Fe$_{2}$Sc$_{4}$Si$_{3}$Ge (Cm, #8) by HISS (remark: doubtful: it includes the strain energy of another functional's geometry) -> energy of mixing from FeSc2Si2 and FeSc2Ge2 in the Immm structure 84.93 meV/atom